Within DFT-HSE06, CaSi7N10 (space group Pc) is found to have a calculated energy band gap of 5.10 eV.
Within DFT-HSE06, Ag2BeSiTe4 (space group I-4) is found to have a calculated energy band gap of 1.78 eV.
Within DFT-r2SCAN, WP4 (space group C2/c) is found to have a calculated energy band gap of 0.00 eV.
IrS4 (space group P2_1/m) was studied in r2SCAN+rVV10, where its calculated energy band gap equals 0.70 eV.
Within G0W0 with spin-orbit coupling, Ag2HgSiTe3Se (space group Cm) is found to have a calculated energy band gap of 0.91 eV.
Within DFT-r2SCAN, LuTiTaO6 (space group Pna2_1) is found to have a calculated energy band gap of 3.71 eV.
Within r2SCAN+rVV10, Sc6Bi5Te (space group C2/m) is found to have a calculated energy band gap of 0.00 eV.
MgPd8Sb2 (space group Immm) was studied in DFT-r2SCAN, where its calculated energy band gap equals 0.00 eV.
VIn17Al18P36 (space group Pm) was studied in r2SCANh, where its calculated energy band gap equals 1.92 eV.
Within DFT-HSE06, LiScSi2O6 clinopyroxene (space group C2/c) is found to have a calculated energy band gap of 7.10 eV.
Within DFT-HSE06, La2MgMnO6 (space group R-3) is found to have a calculated energy band gap of 4.07 eV.
Within DFT-HSE06, Mg8CdIr7F48 (space group R-3) is found to have a calculated energy band gap of 0.00 eV.